First-principles data

formula	space group	system	functional	remark	result
orthorhombic RuB2	-	(100) face, film thickness 4.3 Å	WC	-	density of states within about 0.2 eV of the Fermi level 0.412 states/eV per atom
ZrSSe	P2/m, #10	2D slab, 4 ML	r²SCAN+rVV10	-	hole mass (harmonic mean over directions) 0.216 m_e
RuCoCu2	P4/mmm	-	DFT-PBEsol	-	density of states within about 0.4 eV of the Fermi level 1.176 states/eV per atom; spin polarisation near the Fermi level -34.32 %; largest spin moment on one atom 1.729 μB
MnPdO4	P21/c, #14	Pt incorporated on the Pd sublattice, site fraction 1/6	DFT (LDA)	-	net spin moment of the cell 0.009 μB; largest spin moment on one atom 2.267 μB
Hf2TiPt2NiAl3	Amm2, #38	-	DFT-HSE06	doubtful: the cell and its end members may not have kept one structure	energy of mixing from Hf3Pt2NiAl3 and Ti3Pt2NiAl3 in the P-62m structure 12.85 meV/atom
FePt2	I4/mmm, #139	(110) face, film thickness 9.6 Å	DFT-r2SCAN	-	density of states within about 0.2 eV of the Fermi level 0.686 states/eV per atom; spin polarisation near the Fermi level -45.03 %; largest spin moment on one atom 3.514 μB
Y6P3TeSe2	P-1, #2	S incorporated on the Se sublattice, site fraction 1/6	SCAN+rVV10	doubtful: it includes the strain energy of another functional's geometry	substitution energy -0.38 eV
Ca6Zn5Ga	Cmmm, #65	(010) face, film thickness 15.3 Å	DFT-r2SCAN	-	mean distance to the nearest neighbour 3.070 Å; distance between the film's outermost nuclei 13.08 Å; shortest distance between two atoms 2.997 Å